Relaxed structures from a DFT study of Ga on Si's site near the interface of Si3N4 on the polar faces of Al0.25Ga0.75N

They can include metastable forms and reference structures, such as a clean host or a free molecule. Learned potentials proposed many of the starting structures, and made any amorphous part.

A periodic cell (Al20Ga56H21N146Si49, charge -3), relaxed in HSE06:
292
Lattice="11.4786 0 0 -0.4415 11.4701 0 -0.3003 -0.2072 23.7841" pbc="T T T"
H 7.19 10.257 0.009
N 10.13 1.133 0.492
N 9.112 4.331 0.713
N 4.244 11.015 0.726
N 6.029 4.981 0.844
N 6.908 1.937 0.909
N 3.754 2.659 0.856
N 0.671 3.4 0.889
N -0.175 6.548 0.922
N 5.153 7.983 0.926
N 2.022 8.82 0.911
N 10.469 9.61 0.898
N 1.569 0.341 0.991
N 8.212 7.317 0.982
N 7.391 10.361 0.997
Ga 8.683 2.432 1.205
N 3.001 5.759 1.191
Al 9.171 10.921 1.314
Ga 6.458 0.212 1.405
Ga 3.306 0.832 1.403
Al 0.328 1.601 1.366
Ga 5.599 3.152 1.426
Al 0.754 10.115 1.442
Ga 2.468 4.008 1.477
Ga 10.866 4.734 1.49
Ga 7.784 5.496 1.48
Al 4.701 6.212 1.497
Ga 1.655 6.996 1.475
Ga 10.006 7.829 1.505
Ga 6.894 8.58 1.54
Ga 3.803 9.278 1.457
N 0.295 1.687 3.305
N 8.735 2.465 3.275
N 9.154 10.89 3.253
N 6.462 0.145 3.377
N 3.44 0.897 3.38
N 5.594 3.278 3.398
N 2.506 3.976 3.448
N 10.899 4.76 3.41
N 7.776 5.495 3.417
N 4.789 6.29 3.421
N 10.005 7.812 3.435
N 3.83 9.274 3.414
N 0.788 10.025 3.366
N 1.653 7.07 3.474
N 6.878 8.57 3.463
Ga 1.634 0.395 3.906
Ga 10.031 1.194 3.946
Ga 6.941 1.96 3.898
Al 2.984 5.771 3.878
Ga 3.843 2.695 3.995
Ga 0.745 3.447 4
Ga 9.136 4.22 3.991
Al 6.035 5.008 3.996
Ga -0.112 6.545 4.032
Ga 8.237 7.294 4.025
Al 5.149 8.042 4.019
Al 2.078 8.812 4.013
Ga 10.477 9.622 3.971
Ga 7.388 10.388 3.968
Ga 4.285 11.088 4.025
N 2.962 5.796 5.848
N 1.657 0.425 5.897
N 10.053 1.19 5.91
N 6.946 1.917 5.901
N 3.856 2.706 5.946
N 9.201 4.26 5.945
N 6.066 5.004 5.884
N 5.146 8.098 5.905
N 2.126 8.824 5.919
N 10.489 9.625 5.92
N 7.378 10.418 5.93
N 0.734 3.499 5.958
N -0.084 6.518 5.987
N 8.273 7.324 5.959
N 4.329 11.092 5.989
Al 6.507 0.181 6.526
Ga 8.715 2.457 6.517
Ga 5.632 3.217 6.529
Ga 2.535 4.014 6.519
Al 10.941 4.758 6.539
Ga 7.825 5.518 6.519
Ga 4.728 6.282 6.509
Al 1.686 7.051 6.473
Ga 10.064 7.84 6.54
Ga 6.925 8.616 6.517
Al 3.856 9.334 6.525
Ga 0.794 10.115 6.548
Ga 3.416 0.924 6.559
Ga 0.345 1.695 6.559
Ga 9.162 10.888 6.553
N 6.516 0.197 8.437
N 10.969 4.761 8.433
N 1.708 7.066 8.368
N 3.907 9.307 8.413
N 3.405 0.974 8.521
N 0.392 1.675 8.528
N 8.733 2.478 8.459
N 5.613 3.262 8.493
N 2.595 3.982 8.487
N 7.799 5.527 8.452
N 4.807 6.292 8.475
N 10.076 7.888 8.481
N 6.92 8.608 8.46
N 0.823 10.166 8.515
N 9.182 10.897 8.501
Ga 9.175 4.286 9.032
Ga -0.058 6.581 9.008
Ga 8.285 7.334 9.018
Al 5.202 8.065 9.029
Al 1.698 0.432 9.15
Ga 10.064 1.217 9.11
Ga 6.963 1.982 9.094
Al 3.884 2.731 9.096
Ga 0.828 3.49 9.128
Al 6.082 5.011 9.063
Ga 3.006 5.793 9.083
Ga 2.136 8.831 9.084
Ga 7.404 10.389 9.093
Ga 4.293 11.113 9.062
Ga 10.534 9.676 9.178
N 9.19 4.308 10.947
N -0.022 6.636 10.926
N 8.326 7.362 10.921
N 5.21 8.07 10.91
N 10.062 1.295 11.045
N 3.911 2.744 10.988
N 6.12 4.991 10.959
N 2.965 5.837 11.026
N 2.183 8.796 11.036
N 4.27 11.038 10.999
N 1.677 0.444 11.05
N 7.044 1.984 11.058
N 0.826 3.486 11.124
N 7.431 10.401 11.051
N 10.548 9.75 11.18
Ga 10.968 4.857 11.513
Ga 6.47 0.171 11.583
Al 0.354 1.695 11.628
Al 8.792 2.583 11.591
Ga 5.666 3.218 11.638
Ga 7.86 5.604 11.607
Ga 4.778 6.268 11.578
Al 1.666 7.073 11.645
Ga 10.085 7.895 11.57
Ga 6.978 8.584 11.569
Al 3.927 9.258 11.58
Ga 3.461 0.949 11.7
Ga 2.626 4.046 11.765
Ga 0.94 10.11 11.81
Ga 9.136 11.029 11.766
H 0.245 1.462 13.199
H 3.62 1.089 13.261
N 6.172 0.101 13.413
N 8.988 2.979 13.387
N 10.817 5.225 13.413
N 9.976 7.836 13.449
N 6.989 8.268 13.447
N 8.097 5.758 13.517
N 5.031 6.128 13.47
N 1.39 7.21 13.5
N 4.078 8.722 13.513
N 3.044 4.27 13.605
N 5.649 3.169 13.739
N 1.583 9.893 13.695
N 9.096 0.037 13.769
H 6.625 3.436 13.908
H 0.015 4.574 13.859
H 4.283 9.651 13.913
Si 9.207 4.589 13.969
Si 8.405 7.409 14.015
Si -0.221 6.873 14.057
Si 5.499 7.638 14.061
H 0.51 2.693 14.237
Si 4.612 4.67 14.246
Si 2.385 8.41 14.254
H 9.404 11.026 14.347
Si 5.74 1.414 14.484
Si 7.043 11.228 14.455
Si 8.94 1.762 14.573
N 0.617 3.454 14.909
Si 0.889 10.706 14.963
Si 2.244 3.934 15.06
N 7.373 1.411 15.155
N 1.593 0.886 15.32
N 10.679 10.738 15.427
N 9.329 4.352 15.632
N 4.766 0.544 15.717
N 10.208 1.894 15.74
N 3.439 2.792 15.676
N 8.487 7.83 15.71
N 6.676 10.187 15.715
N -0.399 6.781 15.768
N 5.7 7.677 15.774
N 2.846 8.177 15.923
Si 10.744 3.5 16.048
N 4.768 4.878 15.987
Si -0.019 0.851 16.124
Si 3.117 1.22 16.09
N 2.074 5.378 16.052
H 9.097 5.069 16.311
Si 7.081 8.604 16.29
N 1.272 10.077 16.517
Si 4.362 7.992 16.735
Si 5.401 10.94 16.72
Si 0.613 5.81 16.825
Si 9.823 7.521 16.768
Si 4.563 3.379 16.882
H 6.542 2.286 17.041
Si 3.446 5.423 17.044
Si -0.352 10.204 17.043
Si 2.601 9.442 17.219
N 4.33 9.68 17.235
N -0.041 4.245 17.385
N 5.718 2.425 17.626
N 10.353 8.913 17.724
N -0.068 0.306 17.797
N 2.792 1.306 17.761
H 6.893 6.158 17.835
N 6.927 0.138 17.957
N 3.414 4.023 18.006
N 9.465 6.367 17.961
N 3.856 6.801 18.008
N 7.164 8.839 17.976
H 2.182 0.596 18.145
N 0.712 6.833 18.168
Si 7.478 10.423 18.691
Si 2.649 2.705 18.769
Si 8.007 5.882 18.8
N 10.01 2.391 18.928
N 2.191 9.211 18.861
Si 6.082 1.289 19.022
H 9.071 2.806 19.026
Si -0.26 3.667 19.042
Si 10.452 0.759 19.24
Si 10.728 6.452 19.168
Si 1.895 7.537 19.185
N 9.093 10.701 19.285
N 8.22 4.379 19.391
N 1.102 2.704 19.504
Si 6.639 8.202 19.546
Si 10.242 9.283 19.463
N 5.008 0.03 19.768
Si 4.437 6.368 19.775
N -0.243 5.089 19.979
N 5.012 8.02 20.043
N 3.707 2.567 20.113
N 5.489 4.925 20.072
N 7.629 6.989 20.129
N 6.715 9.856 20.133
N 6.71 2.189 20.247
N 10.112 7.737 20.176
Si 6.965 3.853 20.327
Si 1.841 10.153 20.323
N 2.262 0.388 20.382
N 0.119 9.892 20.374
Si 3.879 0.949 20.633
N 3.15 5.497 20.566
Si 4.854 9.839 20.596
Si 4.133 4.103 20.735
Si 1.138 1.591 20.86
N 11.028 0.89 21.027
H -0.272 10.64 20.961
Ga 1.37 5.932 21.087
Si 8.814 7.435 21.32
N 3.215 9.864 21.44
H 7.665 0.998 21.509
H 0.26 8.222 21.738
Si 7.332 10.17 21.743
N 8.379 0.353 21.927
N 7.253 4.171 22.131
N 8.342 8.861 22.141
N 5.578 10.184 22.224
N 4.093 0.974 22.345
Si 9.809 1.251 22.329
N 1.642 2.388 22.329
N 0.608 7.427 22.255
N 10.069 3.012 22.396
N 4.377 3.747 22.403
N 9.413 6.044 22.361
H 5.51 6.109 22.495
N 0.634 4.962 22.63
Si 8.87 4.358 22.68
Si 4.057 10.825 22.733
Si 3.374 2.423 22.897
Si 0.315 3.382 22.907
Si 5.758 4.689 22.853
Si -0.398 6.26 22.927
H 7.954 7.189 23.749
H 4.889 7.791 23.689
H 1.653 8.463 23.673
H 10.092 9.318 23.661

A periodic cell (Al20Ga56H21N146Si49, net moment 1 μB), relaxed in HSE06:
292
Lattice="11.4786 0 0 -0.4415 11.4701 0 -0.3003 -0.2072 23.7841" pbc="T T T"
H 7.198 10.271 0.015
N 10.141 1.152 0.5
N 9.1 4.337 0.719
N 4.253 11.021 0.732
N 6.923 1.935 0.82
N 3.757 2.674 0.819
N 6.011 4.988 0.82
N 0.677 3.418 0.884
N -0.16 6.592 0.863
N 5.159 7.997 0.933
N 2.034 8.835 0.88
N 10.477 9.627 0.884
N 1.575 0.358 0.954
N 3.011 5.773 1.043
N 8.214 7.331 0.973
N 7.404 10.371 1
Ga 8.68 2.437 1.261
Al 9.181 10.933 1.335
Ga 6.474 0.227 1.426
Ga 3.305 0.846 1.411
Al 0.343 1.611 1.387
Ga 5.613 3.141 1.414
Al 0.759 10.14 1.443
Ga 2.493 4.038 1.475
Ga 10.869 4.751 1.498
Ga 7.769 5.519 1.483
Al 4.685 6.229 1.499
Ga 1.69 7.002 1.473
Ga 10.002 7.856 1.508
Ga 3.821 9.292 1.492
Ga 6.897 8.594 1.561
N 0.308 1.702 3.303
N 8.736 2.475 3.274
N 9.164 10.903 3.255
N 6.472 0.165 3.375
N 3.445 0.915 3.369
N 5.606 3.283 3.372
N 2.519 4.008 3.428
N 10.904 4.782 3.394
N 7.773 5.509 3.405
N 4.772 6.295 3.409
N 1.671 7.077 3.444
N 10.017 7.823 3.422
N 3.837 9.289 3.423
N 0.8 10.037 3.352
N 6.883 8.581 3.47
Ga 1.644 0.406 3.927
Ga 6.944 1.973 3.935
Al 2.988 5.785 3.942
Ga 10.043 1.205 3.96
Ga 3.851 2.712 3.995
Ga 0.757 3.465 4.003
Ga 9.138 4.239 3.996
Al 6.034 5.017 3.995
Ga -0.1 6.563 4.039
Ga 8.246 7.306 4.033
Al 5.154 8.05 4.031
Al 2.085 8.825 4.024
Ga 10.489 9.634 3.98
Ga 7.397 10.4 3.983
Ga 4.292 11.108 4.037
N 1.665 0.436 5.899
N 10.061 1.204 5.91
N 6.953 1.932 5.909
N 3.863 2.721 5.938
N 9.209 4.274 5.937
N 6.07 5.015 5.878
N 2.966 5.811 5.868
N 5.153 8.106 5.908
N 2.131 8.832 5.919
N 10.5 9.636 5.919
N 7.386 10.431 5.934
N 0.743 3.513 5.95
N -0.072 6.532 5.981
N 8.284 7.334 5.957
N 4.336 11.105 5.988
Al 6.515 0.191 6.538
Ga 8.726 2.472 6.527
Ga 5.636 3.232 6.54
Ga 2.54 4.022 6.534
Al 10.949 4.772 6.543
Ga 7.832 5.53 6.525
Ga 4.74 6.295 6.525
Al 1.691 7.068 6.497
Ga 10.072 7.853 6.548
Ga 6.934 8.626 6.525
Al 3.863 9.345 6.533
Ga 3.424 0.938 6.566
Ga 0.354 1.709 6.566
Ga 0.801 10.127 6.56
Ga 9.172 10.9 6.559
N 6.524 0.207 8.442
N 10.977 4.774 8.435
N 1.715 7.08 8.383
N 3.914 9.318 8.42
N 3.412 0.987 8.523
N 0.402 1.687 8.531
N 8.742 2.49 8.463
N 5.621 3.273 8.497
N 2.602 3.993 8.492
N 7.808 5.54 8.455
N 4.816 6.303 8.482
N 10.085 7.899 8.486
N 6.931 8.617 8.464
N 0.833 10.179 8.524
N 9.193 10.908 8.504
Ga 9.183 4.298 9.036
Ga -0.052 6.593 9.017
Ga 8.296 7.346 9.025
Al 5.213 8.077 9.034
Ga 10.074 1.229 9.111
Ga 6.972 1.992 9.095
Al 3.892 2.742 9.098
Ga 0.834 3.501 9.131
Al 6.093 5.022 9.065
Ga 3.014 5.804 9.086
Ga 2.144 8.845 9.094
Ga 7.414 10.399 9.09
Ga 4.3 11.125 9.063
Al 1.707 0.445 9.158
Ga 10.543 9.686 9.181
N -0.013 6.647 10.937
N 8.34 7.374 10.934
N 5.224 8.081 10.92
N 10.072 1.305 11.048
N 3.919 2.753 10.991
N 9.199 4.318 10.956
N 6.13 5.002 10.962
N 2.976 5.846 11.03
N 4.277 11.05 11.002
N 1.691 0.458 11.067
N 7.051 1.989 11.063
N 0.833 3.498 11.129
N 2.19 8.809 11.052
N 7.441 10.411 11.05
N 10.557 9.759 11.189
Ga 10.977 4.868 11.509
Ga 6.479 0.175 11.573
Al 0.36 1.708 11.632
Al 8.799 2.59 11.587
Ga 5.676 3.228 11.622
Ga 7.869 5.614 11.601
Ga 4.787 6.276 11.569
Al 1.678 7.079 11.643
Ga 10.099 7.905 11.58
Ga 6.993 8.599 11.567
Al 3.938 9.27 11.572
Ga 3.477 0.961 11.7
Ga 2.634 4.055 11.75
Ga 9.145 11.037 11.746
Ga 0.944 10.125 11.81
H 0.239 1.482 13.206
H 3.686 1.114 13.272
N 6.167 0.078 13.409
N 8.986 2.981 13.392
N 10.825 5.232 13.421
N 8.102 5.771 13.521
N 5.044 6.134 13.474
N 1.413 7.202 13.51
N 10.002 7.841 13.473
N 7.01 8.295 13.464
N 4.09 8.728 13.521
N 3.054 4.272 13.602
N 5.648 3.17 13.74
N 1.58 9.891 13.724
N 9.089 0.042 13.776
H 0.021 4.572 13.847
H 6.627 3.427 13.911
H 4.298 9.665 13.903
Si 9.208 4.595 13.955
Si 8.424 7.415 14.008
Si 5.517 7.646 14.041
Si -0.195 6.87 14.061
H 0.504 2.681 14.209
Si 4.624 4.67 14.226
Si 2.394 8.419 14.235
H 9.385 11.018 14.338
Si 5.721 1.407 14.447
Si 7.037 11.229 14.449
Si 8.923 1.759 14.568
N 0.618 3.432 14.899
Si 2.24 3.92 15.032
Si 0.888 10.682 14.997
N 7.349 1.413 15.154
N 1.566 0.87 15.318
N 10.677 10.697 15.472
N 9.338 4.355 15.622
N 4.759 0.546 15.718
N 3.42 2.784 15.681
N 8.509 7.835 15.722
N 10.187 1.876 15.752
N -0.348 6.788 15.801
N 5.721 7.687 15.77
N 6.691 10.218 15.753
N 2.838 8.21 15.924
Si 10.74 3.479 16.012
N 4.777 4.867 15.992
Si -0.042 0.832 16.125
Si 3.096 1.204 16.064
N 2.075 5.35 16.056
H 9.119 5.083 16.286
Si 7.101 8.623 16.275
N 1.285 10.111 16.6
Si 9.857 7.532 16.748
Si 4.37 8.045 16.668
Si 5.405 10.971 16.721
Si 0.623 5.762 16.836
Si 4.544 3.365 16.861
H 6.474 2.173 16.964
Si 3.461 5.399 17.013
Si -0.349 10.198 17.081
Si 2.612 9.442 17.254
N 4.341 9.701 17.261
N -0.058 4.203 17.379
N 5.702 2.398 17.596
N 2.748 1.287 17.733
H 6.948 6.173 17.738
N -0.093 0.293 17.826
N 10.398 8.875 17.771
N 6.937 0.195 18.02
N 3.427 4.023 18.04
N 9.526 6.374 17.958
N 3.807 6.837 17.953
N 7.185 8.86 17.97
H 2.092 0.601 18.082
N 0.807 6.716 18.265
Si 2.604 2.683 18.727
Si 8.046 5.897 18.707
Si 7.478 10.436 18.702
N 9.96 2.336 18.949
H 9.022 2.741 18.946
Si 2.268 7.306 18.898
N 2.255 9.023 18.92
Si 5.966 1.321 19.002
Si -0.302 3.584 19.001
Si 10.77 6.402 19.154
Si 10.436 0.717 19.259
N 8.207 4.374 19.294
N 9.095 10.658 19.323
N 1.069 2.665 19.497
Si 6.679 8.211 19.516
Si 10.24 9.253 19.479
N 5.016 0.018 19.783
Si 4.435 6.416 19.867
N -0.304 4.999 19.962
N 5.071 8.018 20.034
N 3.604 2.394 20.068
N 5.356 4.979 20.106
N 7.663 6.963 20.069
N 6.73 9.847 20.139
N 10.137 7.661 20.214
N 6.243 2.524 20.253
Si 7.018 4.072 20.348
N 2.768 6.384 20.253
Si 1.83 10.03 20.325
N 2.175 0.267 20.353
N 0.105 9.787 20.438
Si 3.77 0.785 20.626
Si 4.769 3.425 20.623
Si 4.887 9.819 20.604
Si 1.11 1.538 20.853
N 11.004 0.84 21.044
Ga 1.228 5.621 21.006
H -0.247 10.598 20.967
Si 8.784 7.368 21.336
N 3.231 9.838 21.429
H 0.266 8.309 21.661
Si 7.338 10.126 21.751
N 0.337 7.314 21.852
N 8.379 0.309 21.992
N 7.238 4.268 22.105
N 8.333 8.799 22.117
N 5.587 10.18 22.225
H 7.566 0.842 22.311
N 4.037 0.929 22.318
N 1.621 2.374 22.298
N 4.416 3.673 22.292
N 9.382 5.99 22.349
Si 9.822 1.225 22.383
N 10.057 3.001 22.395
H 5.409 6.126 22.476
N 0.624 4.951 22.627
Si 8.854 4.329 22.724
Si 4.064 10.809 22.76
Si 3.353 2.403 22.872
Si 0.303 3.348 22.924
Si 5.692 4.72 22.857
Si -0.465 6.221 22.914
H 1.792 8.593 23.647
H 10.09 9.347 23.648
H 7.933 7.228 23.743
H 4.892 7.817 23.698

A periodic cell (Al20Ga55H21N146Si50), relaxed in r2SCAN:
292
Lattice="11.4786 0 0 -0.4415 11.4701 0 -0.3003 -0.2072 23.7841" pbc="T T T"
H 7.18 10.301 0.015
N 10.146 1.2 0.485
N 9.09 4.347 0.711
N 6.912 1.949 0.81
N 0.698 3.513 0.815
N 4.246 11.042 0.756
N 1.575 0.394 0.915
N 3.753 2.691 0.871
N 6.013 5 0.855
N -0.175 6.553 0.888
N 5.16 8.015 0.92
N 2.025 8.848 0.856
N 10.475 9.645 0.865
N 3.009 5.8 1.03
N 8.215 7.346 0.964
N 7.405 10.397 0.998
Al 0.357 1.674 1.333
Ga 8.667 2.458 1.259
Al 9.186 10.96 1.312
Ga 6.47 0.243 1.437
Ga 3.299 0.859 1.43
Ga 5.616 3.151 1.446
Al 0.758 10.167 1.409
Ga 2.498 4.073 1.49
Ga 10.848 4.76 1.507
Ga 7.776 5.536 1.491
Al 4.685 6.251 1.498
Ga 1.676 7.018 1.466
Ga 10.006 7.871 1.5
Ga 6.901 8.615 1.547
Ga 3.812 9.301 1.482
N 9.168 10.924 3.237
N 0.311 1.735 3.263
N 8.728 2.489 3.272
N 0.8 10.06 3.326
N 6.469 0.178 3.381
N 3.437 0.926 3.38
N 5.605 3.293 3.392
N 2.517 4.031 3.436
N 10.898 4.786 3.402
N 7.772 5.524 3.41
N 4.766 6.31 3.408
N 1.667 7.092 3.438
N 10.016 7.84 3.414
N 3.831 9.298 3.415
N 6.881 8.596 3.459
Ga 1.631 0.426 3.92
Ga 10.049 1.225 3.942
Ga 6.944 1.982 3.947
Ga 3.845 2.724 4.002
Ga 0.755 3.479 4.007
Ga 9.132 4.25 4.002
Al 6.031 5.034 3.998
Al 2.985 5.805 3.952
Ga -0.106 6.575 4.033
Ga 8.246 7.324 4.028
Al 5.153 8.065 4.026
Al 2.077 8.844 4.013
Ga 10.49 9.653 3.966
Ga 7.402 10.413 3.976
Ga 4.287 11.116 4.036
N 1.656 0.445 5.891
N 10.062 1.214 5.896
N 6.95 1.937 5.915
N 3.858 2.729 5.941
N 9.205 4.28 5.94
N 6.065 5.025 5.878
N 2.96 5.823 5.871
N 5.149 8.116 5.903
N 2.125 8.841 5.91
N 10.498 9.645 5.908
N 7.384 10.438 5.927
N 0.74 3.521 5.952
N -0.076 6.539 5.976
N 8.281 7.342 5.952
N 4.332 11.111 5.987
Al 6.511 0.195 6.537
Ga 8.725 2.476 6.526
Ga 5.634 3.24 6.541
Ga 2.536 4.031 6.538
Al 10.944 4.78 6.543
Ga 7.828 5.538 6.524
Ga 4.737 6.305 6.529
Al 1.683 7.079 6.496
Ga 10.069 7.861 6.542
Ga 6.931 8.633 6.521
Al 3.856 9.351 6.531
Ga 3.418 0.944 6.563
Ga 0.349 1.717 6.568
Ga 0.796 10.134 6.557
Ga 9.171 10.908 6.55
N 6.519 0.204 8.44
N 10.972 4.775 8.434
N 1.708 7.083 8.381
N 3.908 9.317 8.415
N 3.406 0.986 8.52
N 0.398 1.687 8.53
N 8.74 2.489 8.461
N 5.616 3.273 8.496
N 2.597 3.993 8.494
N 7.803 5.54 8.453
N 4.812 6.305 8.484
N 10.08 7.9 8.481
N 6.925 8.617 8.46
N 0.829 10.181 8.52
N 9.19 10.909 8.496
Ga 9.178 4.298 9.035
Ga -0.058 6.594 9.019
Ga 8.291 7.346 9.023
Al 5.207 8.079 9.035
Ga 10.071 1.227 9.113
Ga 6.968 1.988 9.092
Al 3.888 2.738 9.096
Ga 0.828 3.502 9.134
Al 6.088 5.021 9.063
Ga 3.007 5.806 9.085
Ga 2.139 8.845 9.097
Ga 7.413 10.396 9.088
Ga 4.293 11.123 9.063
Al 1.703 0.444 9.158
Ga 10.539 9.685 9.178
N -0.02 6.643 10.938
N 8.332 7.366 10.93
N 5.216 8.08 10.919
N 10.07 1.297 11.05
N 3.914 2.744 10.987
N 9.191 4.308 10.953
N 6.124 4.995 10.957
N 2.969 5.84 11.029
N 7.44 10.4 11.046
N 4.269 11.044 11.001
N 1.686 0.451 11.068
N 7.049 1.98 11.059
N 0.826 3.488 11.133
N 2.188 8.8 11.053
N 10.556 9.751 11.184
Ga 10.968 4.861 11.506
Ga 6.476 0.164 11.563
Al 0.356 1.697 11.64
Al 8.794 2.579 11.586
Ga 5.672 3.218 11.616
Ga 7.862 5.605 11.601
Ga 4.782 6.273 11.562
Al 1.672 7.072 11.647
Ga 10.088 7.902 11.577
Ga 6.986 8.589 11.573
Al 3.933 9.266 11.585
Ga 3.471 0.955 11.706
Ga 2.629 4.047 11.746
Ga 9.144 11.025 11.748
Ga 0.944 10.115 11.812
H 0.234 1.466 13.214
H 3.673 1.097 13.269
N 6.171 0.045 13.399
N 8.979 2.961 13.394
N 10.81 5.221 13.415
N 8.089 5.751 13.522
N 5.034 6.129 13.46
N 1.404 7.182 13.514
N 9.984 7.838 13.468
N 6.998 8.276 13.467
N 4.079 8.717 13.533
N 3.058 4.253 13.593
N 5.657 3.15 13.727
N 1.578 9.87 13.722
N 9.095 0.013 13.765
H 0.018 4.566 13.836
H 6.639 3.409 13.892
H 4.283 9.653 13.923
Si 9.197 4.575 13.959
Si 8.411 7.398 14.013
Si -0.213 6.864 14.052
Si 5.501 7.634 14.055
H 0.499 2.672 14.199
Si 4.632 4.662 14.207
Si 2.389 8.389 14.259
H 9.397 10.988 14.334
Si 5.735 1.377 14.434
Si 7.045 11.182 14.437
Si 8.926 1.73 14.562
N 0.618 3.423 14.893
Si 2.244 3.899 15.025
Si 0.86 10.657 14.984
N 7.356 1.374 15.151
N 1.561 0.842 15.336
N 10.648 10.688 15.464
N 9.328 4.342 15.631
N 4.767 0.505 15.708
N 3.424 2.736 15.653
N 8.492 7.783 15.736
N 6.686 10.15 15.72
N 10.186 1.869 15.75
N -0.374 6.772 15.782
N 5.695 7.644 15.783
Si 10.743 3.474 16.014
N 4.789 4.842 15.962
N 2.097 5.339 16.047
N 2.842 8.157 15.952
Si -0.054 0.815 16.129
Si 3.1 1.164 16.064
H 9.135 5.093 16.279
Si 7.079 8.562 16.287
N 1.252 10.043 16.557
Si 4.361 7.966 16.742
Si 5.4 10.893 16.687
Si 4.566 3.339 16.805
Si 0.643 5.786 16.8
Si 9.841 7.497 16.77
H 6.54 2.178 16.944
Si 3.473 5.378 17.028
Si -0.372 10.171 17.075
Si 2.605 9.433 17.232
N 4.335 9.66 17.277
N -0.036 4.22 17.364
N 5.731 2.357 17.551
H 6.94 5.965 17.72
N -0.093 0.278 17.824
N 2.821 1.211 17.758
N 10.345 8.873 17.776
N 6.922 0.089 17.954
N 3.456 3.961 17.977
N 9.518 6.314 17.983
N 3.884 6.745 18.018
N 7.127 8.775 17.99
H 2.129 0.552 18.097
N 0.739 6.788 18.176
Si 2.691 2.635 18.725
Si 8.032 5.882 18.723
Si 7.451 10.365 18.706
Si 6.048 1.243 18.926
N 10.014 2.364 18.937
N 2.203 9.218 18.905
Si -0.211 3.589 18.973
H 9.079 2.726 19.119
Si 10.779 6.446 19.195
Si 1.772 7.625 19.186
Si 10.43 0.713 19.251
N 9.051 10.664 19.337
N 1.141 2.652 19.468
N 8.226 4.421 19.531
Si 10.216 9.249 19.515
Si 6.57 8.153 19.552
N 5.069 0.074 19.843
Si 4.343 6.331 19.751
N -0.099 5.026 19.94
N 6.82 2.328 19.968
N 3.77 2.501 20.066
N 5.422 4.936 20.091
N 7.598 6.925 20.077
N 4.953 7.961 20.108
N 6.673 9.797 20.147
N 10.085 7.681 20.204
N 2.246 0.358 20.441
Si 6.891 3.978 20.415
N 2.995 5.304 20.435
N 0.064 9.902 20.406
Si 1.791 10.111 20.403
Si 3.855 0.918 20.677
Si 4.093 4.03 20.715
N 1.453 7.301 20.739
Si 4.844 9.791 20.662
Si 1.125 1.585 20.866
Si 1.34 5.629 20.9
N 11.01 0.898 21.049
H -0.324 10.672 20.965
Si 8.772 7.384 21.305
N 3.221 9.885 21.483
Si 7.324 10.135 21.748
N 8.389 0.318 22.007
N 7.2 4.141 22.146
N 8.29 8.794 22.114
N 1.652 2.503 22.271
N 9.366 5.991 22.32
N 5.582 10.207 22.252
H 7.583 0.838 22.371
N 4.095 1 22.372
Si 9.837 1.271 22.373
N 10.1 3.078 22.365
N 4.358 3.757 22.382
N 0.676 5.164 22.454
H 5.511 6.124 22.483
H -0.149 7.719 22.518
Si 8.848 4.333 22.708
Si 4.06 10.85 22.789
Si 3.366 2.443 22.933
Si 0.34 3.513 22.857
Si 5.701 4.714 22.9
Si -0.501 6.356 22.925
H 1.79 8.596 23.619
H 10.11 9.347 23.628
H 7.926 7.244 23.732
H 4.888 7.836 23.683
